Calculated properties

SiGe (space group F-43m) doped with 3.7×10²⁰ cm⁻³ V occupying 1.56% of the Ge sublattice, ordered alloy, periodically repeated neutral dopants, lattice constants fixed at the undoped r2SCAN values, no SOC by DFT-r2SCAN (remark: not checked against measurements) -> band velocity at the Fermi surface normalized to the undoped band's (corrected for the dopant array's band folding) 0.78, unfolded spectral weight at the Fermi level 80 %, site-projected band weight on V (Fermi surface) 14 %, replaced-atom character of the undoped band at the Fermi surface 0.9 %
amorphous HfO2 with a surface OH density of 6.7 nm⁻², band of the bend of OH bonded to two Hf (the 3rd highest in wavenumber of 4 such; one mode per cell) at the reacting site before the step O-H* + HfCl4 → O-HfCl3* + HCl, computational cell 1.2 nm² in area by DFT-PBEsol (remark: such values missed their lab check in r2SCAN+rVV10; one small patch, and a learned potential made the glass) -> harm. freq. 745 cm^-1
cadmoselite (CdSe), Er on the Cd site by DD-RSH-CAM + a hydrogenic model with r2SCAN's band mass (remark: spin-orbit coupling matters here, and is left out; this method missed its lab check; 4f levels left out) -> E(+/0) - E_VBM 2.09 eV, E_CBM - E(+/0) 0.02 eV
polar orthorhombic (Pca21) ZrO2, (011) film at +2% biaxial strain, lowest unconstrained path found for polarization reversal in 32 formula units by HSE06 on r2SCAN+rVV10 geometries -> calculated electronic band gap (at the transition state) 5.45 eV
cubic VC (space group Fm-3m, cubic), B bound to the C vacancy, B with 6 V neighbors, incl. vacancy formation, μ_B from α-B, μ_C from elemental C by PBEsol on rescaled r2SCAN geometries (remark: not checked against measurements; run without spin, though r2SCAN would give the crystal moments) -> energy of solution ΔE_sol (ZPE not included) 0.17 eV
6-atom niobium cluster adsorbed on θ-TaN(0001) whose next N sites are all filled by NH, lowest-energy 3D or upright configuration by DFT-PBEsol (remark: an idealized termination) -> minimum Nb-Nb interatomic distance in the cluster 2.41 Å, shortest bond length to surface N 2.06 Å, net Bader charge of the cluster 2.43 e, net Hirshfeld spin moment of the cluster 0.0 μB, energy to detach the cluster from the support with its shape held frozen (positive if bound) 8.19 eV
α-Al2O3 (space group R-3c), F on O's site next to Zr on Al's site, charge +1, spin 1/2, about C1 symmetry, nucleus: O with 3 Al at 1.84 to 1.95 Å and 1 Zr at 2.08 Å, 2.08 Å from the atom with the most spin by r2SCAN on HSE06 geometries -> electric quadrupole interaction constant eQV_zz/h of O-17 -2.39 MHz, site spin magnetisation (Voronoi-cell integration) 0.048 electrons
hydroxylated α-cristobalite SiO2(101) (single silanols, 4.9 OH/nm²), band of the Hf-O stretch of OH bonded to Ga and Hf (mixed with the skeletal bend at Ga bonded to two C and two O; one mode per cell) at the reacting site after the step Hf-O-H* + GaMe3 → Hf-O-GaMe2* + CH4 (earlier: HfCl4 binds at O-H and loses Cl as HCl, then H2O replaces the grafted group's Cl with OH, releasing HCl (three times)), computational cell 1.6 nm² in area by DFT-PBEsol (remark: not checked against measurements; the product may have lower forms; rough, from few k-points) -> per-cell infrared absorption intensity summed over x and y in the surface plane 72 km/mol
GaF3(01-12) at its fivefold site, reaction Ga(acnac)2* + F* → Ga vacancy + GaF(acnac)2(g) (acnac = 4-iminopent-2-en-2-olate) at a top Ga atom (originally bonded to 5 F), periodic surface cell, 2.01 nm² in area by RPBE//r2SCAN+rVV10 (remark: not checked against measurements; a state may be metastable) -> energy to desorb the etch product -0.21 eV
reaction Cu(hfac)(cod)(g) + 8/3 NH3(g) → Cu(s) + cod(g) + 3/2 C2H2(g) + 2 CO(g) + 4/3 N2(g) + 6 HF(g), cod: 1,5-cyclooctadiene, hfac: hexafluoroacetylacetonate by ωB97M(2) with measured sublimation enthalpies (remark: the same calculation in ωB97M-V missed its lab check) -> ΔH_rxn(298 K) 2.91 eV
diamond cubic Si, Li–Au complex (Li_i–Au_Si), spin magnetic moments of 3 and 2 μB in charge states +1 and 0, respectively by DFT-HSE06 (remark: the spin is unsure; from an extrapolated curve; such barriers missed their lab check, and real ones can be far lower) -> Eb,n (classical, CC diagram, q = +1 before capture) 1.51 eV
hexagonal Sc (space group P63/mmc, hexagonal), cleavage fracture on (10-11) planes, cut across the 2.10 Å interlayer gap by DFT-r2SCAN (remark: a lower, probably false magnetic state was set aside) -> areal density of broken bonds 35.4 per nm², longitudinal modulus along the plane normal 90 GPa
amorphous Ga2O3 (a-Ga2O3), O atom (bonded to 3 Ga; 2.53 Å from the defect) at interstitial H (charge -1; as a hydroxyl; nearest metals Ga at 2.4 Å, Ga at 2.5 Å, Ga at 2.7 Å, Ga at 2.7 Å and Ga at 2.8 Å) by LAK on r2SCAN geometries (remark: such values missed their lab check; a learned potential made the glass; metals trap two of the electrons) -> ¹⁷O quadrupolar coupling constant C_Q 5.03 MHz
bare GaN (10-10) substrate, O atom (bonded to 2 O) of intact adsorbed O3, adsorbed at an areal density of 1.01/nm² by r2SCAN on r2SCAN+rVV10 geometries (remark: at best metastable, as a reacted form is lower; less sure, as electrons probably drifted into a level that the hole pulls down) -> Bader atomic charge q(O) in the core-hole final state, hole charge counted -0.01 e, adsorbate's uptake of Bader electrons in response to core ionisation (overstates the charge transfer) 0.49
a-GaZnO (Ga:Zn = 2:1), O atom (of a hydroxyl; neighbours Ga at 1.90 Å (which has 4 O), Zn at 2.11 Å (5 O), Zn at 2.14 Å (5 O); H at 1.000 Å; 1.0 Å from the defect) at interstitial H (charge +1; as a hydroxyl; nearest metals Ga at 2.3 Å, Zn at 2.4 Å, Ga at 2.5 Å, Ga at 2.5 Å and Zn at 2.6 Å) by DFT-r2SCAN (remark: not checked against measurements; a learned potential made the glass; without the cell's charged background, about 0.2 eV higher per unit of positive charge; with the core hole its sign may differ) -> ΔEB(O 1s, initial state) with respect to the pristine-film O average 0.26 eV, initial-state contribution to the O 1s binding energy shift, referenced to the same atom with no defect present 1.64 eV
loss of CH3C(CH2)CH3 from adsorbed Zr(CH3C(CH2)CH3)F3, giving ZrF3* + CH3C(CH2)CH3* on Al-terminated D023-ZrAl3(110) by rev-vdW-DF2 (remark: this method puts whole depositions too far uphill) -> ΔrE for separately adsorbed species 0.53 eV
halite-structure MgO with 2 Ti plus 4 Li on the Mg sublattice, 16 formula units per cell, lowest-energy configuration found, zero stress, space group C2/m, pseudocubic axes with a ≤ b ≤ c by r2SCAN+rVV10 (remark: this method missed its lab check) -> frequency of the a-polarised soft phonon 259 cm^-1, soft TO mode frequency for E ∥ b 259 cm^-1, ω_soft (E ∥ c) 203 cm^-1, soft-mode share of the a-axis lattice permittivity 0.12, soft-mode fraction of the ionic dielectric constant along b 0.12, ratio of the soft-mode dielectric strength to the ionic permittivity along c 0.16
reactant complex of the gas-phase ligand exchange Cu(iPr-amd) + TiCl4 → CuCl + Ti(iPr-amd)Cl3, singlet; iPr-amd: N,N'-diisopropylacetamidinate by ωB97M-V//ωB97X-D3(BJ) (remark: not checked against measurements) -> enthalpy change from the free reactants at 298 K -93.0 kJ/mol
layer of adsorbed CN on the Al/Cu-terminated (001) facet of η2-CuAl (lattice axes ordered b < c < a), slab area 1.23 × 10⁻¹⁴ cm² per cell by rev-vdW-DF2 (remark: the surface itself rearranges; may be far too high, as forms that rebuild the surface were set aside) -> φ (coverage 9.7 nm⁻²) 6.78 eV, mean net charge per adsorbate from Bader analysis, coverage 9.7 per nm² -0.87 e
three-pulse thermal ALD process for Ni2Al3 with Ni(CO)4 first, Al(CH3)2Cl second and H2 third on Al-terminated Ni2Al3(10-11), doses: 10 Pa for 2 s then 100 Pa for 10 s then 100 Pa for 10 s, with 5 s purges by a mean-field microkinetic model on rev-vdW-DF2 (worse than guessing on published processes) (remark: this model missed its lab check; growth from the precursor alone may be false; the model has no sink for the precursor's carbon, so any that stays limits growth; no growth of Ni2Al3, with solid C favoured; that may be false, as this functional puts deposition too far uphill; not yet steady) -> net Al growth per cycle at 200 °C 0.045 atoms/nm², net Ni growth per cycle at 200 °C 0.044 atoms/nm²
otherwise unpassivated Ge(001)-(2×1), reaction SiCl3* → SiCl2* + Cl* (decomposition of an adsorbed fragment; the group's Cl moves to a surface Ge atom that is two bonds from its site, and its Si atom bonds to a surface Ge atom that is two bonds from its site) at the two atoms of one dimer (Ge-SiCl3 and Ge-Cl), slab model with a 2.56 nm² lateral cell by r2SCAN+rVV10 (remark: a state with two lone dangling bonds may have a lower, spin-polarized form) -> interatomic distance of the newly created Cl-Ge bond in the reaction product 2.19 Å, interatomic distance of the newly created Si-Ge bond in the reaction product 2.46 Å
the reaction SiH2I2* → SiHI2* + H* on Si-terminated tetragonal MoSi2(112) precovered with 4.0 N(CH3)2 per nm², 1.24 nm² cell by RPBE//rev-vdW-DF2 -> TS energy vs. gas-phase reactant 2.24 eV
non-crystalline In–Ga–Zn oxide with [In]:[Ga]:[Zn] = 1:1:2, H on metal at interstitial H (charge -1) by DFT-r2SCAN (remark: such values missed their lab check, which had only other elements; a learned potential made the glass; some sites include a lasting rearrangement of the glass; most sites probably have a lower form) -> absolute ²H quadrupole coupling constant C_Q, averaged over 33 sites 0.060 MHz, ²H C_Q magnitude (min. of 33 sites) 0.031 MHz, unsigned quadrupolar coupling C_Q of the ²H nucleus, greatest value among 33 sites 0.108 MHz, 1σ width of the distribution of ²H quadrupolar coupling (C_Q) magnitudes over 33 sites 0.021 MHz, average of abs(C_Q) for hydrogen-2 over the 8 sites where it is bound to 1 Ga and 1 Zn 0.069 MHz, average of abs(C_Q) for hydrogen-2 over the 4 sites where it is bound to 1 In and 1 Ga 0.073 MHz
entrance-channel complex for gas-phase formation of AlH(SiHClCH3)(CH3) from AlH(CH3)2 and SiHCl by insertion, spin-zero state by PW6B95-D3(BJ)//ωB97X-D3(BJ) (remark: not checked against measurements) -> enthalpy change from the free reactants at 298 K -170.5 kJ/mol
wurtzite AlN with Mg and Zr substituting for 12.5% and 12.5% of all cations, respectively, and confined to every second (0001) plane, stress-free Al36Mg6Zr6N48 supercell, coherent polarization reversal via the layered hexagonal structure by r2SCAN+rVV10 -> average volume per cation in the transition-state structure 21.31 Å3, axial ratio c/a at the transition state 1.280, calculated electronic band gap (at the transition state) 1.70 eV
wurtzite AlN (space group P63mc), Zr on Al's site next to a vacancy of N, charge 0, spin 1, about Cs symmetry, nucleus: Zr with 4 N at 2.10 to 2.86 Å, part of the defect and with the most spin by PBEsol on HSE06 geometries -> site spin magnetisation (Voronoi-cell integration) 0.733 electrons
single Mn atom inserted into an organosilicate glass network (SiCOH) with a 2:3 ratio of methyl groups to Si atoms, total charge +1, sample mean over the set of cells by HSE06 on r2SCAN geometries (remark: not checked against measurements; the glass is a bond-switching model) -> migration barrier over 10 Å from the lowest-energy site 0.71 eV
bare Rh(111) slab, C atom (in C6H18HfN3; bonded to 3 H and N; C-N 1.47 Å; one of 5 alike) of the adsorbed product of the step Hf(NMe2)4 → Hf(NMe2)3* + NMe2*, adsorbed at an areal density of 1.01/nm² by PBEsol ΔSCF on r2SCAN+rVV10 geometries (remark: not checked against measurements; the product may have lower forms) -> core-level C 1s binding-energy shift (relative to C bonded to 3 H and N in gaseous Hf(NMe2)4, a mean over 8 such atoms, after adding the adsorbate-free surface's work function) -0.36 eV
the reaction Co(tmeda)Cl2* + Si* → Co(tmeda)Cl* + SiCl* on Si-terminated CoSi2(111) precovered with 16.1 Si per nm², 1.49 nm² cell, tmeda: tetramethylethylenediamine by r2SCAN+rVV10//rev-vdW-DF2 (remark: the same calculation in rev-vdW-DF2 missed its lab check on clean surfaces' barriers; the barrier may be too low, as DFT didn't follow the whole path; the clean surface was searched harder than the layer; only an estimate, as no saddle converged; a reactant or product has no intact minimum; it binds differently on the clean surface) -> ΔEa,app (covered − clean), with gas-phase reference states 1.05 eV
bare Co(0001) slab, S atom (bonded to H and C, and to 2 Co of the surface) of intact adsorbed BuSH, adsorbed at an areal density of 1.19/nm² by r2SCAN+rVV10 (remark: at best metastable, as a reacted form is lower) -> sulfur–hydrogen bond length 1.36 Å, sulfur–carbon bond length 1.85 Å, d_min(S_ads–Co_surf) 2.19 Å, largest S(adsorbate)–Co(surface) bond distance 2.23 Å, height relative to the topmost heavy atom of the surface before adsorption 1.9 Å
tetragonal TiAl3 (space group I4/mmm, tetragonal), vacancy-mediated Os diffusion, starting from Os_Al + V_Al, lowest-energy pair with Os moved to the Ti site by PBEsol on r2SCAN geometries (remark: not checked against measurements; the host rearranges differently round the pair and the lone vacancy) -> Eb(solute–vacancy), with Eb > 0 for attraction 0.60 eV
2H-WSe2, vacancy–O complex (Va_W–O_Se), 2H polytype, at the measured lattice, charge -1, Cs symmetry, local vibrational mode: the highest of 4 by DFT-r2SCAN (remark: the ground state's spin is unsure) -> ν_harm(¹⁸O) − ν_harm(¹⁶O) for isotopic substitution of the defect O -32.2 cm^-1